Calculated properties

r2SCAN+D4 run on BaLa2S4 in Fd-3m finished: calculated energy gap = 2.87 eV
vdW-DF-C09 run on TiVS₄ in P2/m (remark: doubtful) finished: mean atomic volume = 17.2 A^3/atom